Calculated properties

We ran hybrid DFT (HSE06) on Sr2SnS3 (space group C2/c) and found that its theoretical energy band gap is 2.39 eV. We ran DFT (r2SCAN) on Mg2PdAu8 (space group C2/m) and found that its theoretical energy band gap is 0.00 eV.